Zr$_3$Se$_2$Te$_4$ (P$\bar{3}$m1, no. 164), neutral v$_{Se}$ center, 36-atom supercell by r2SCAN+rVV10 => DOS within ~0.4 eV of E$_F$ 0.331 states/eV per atom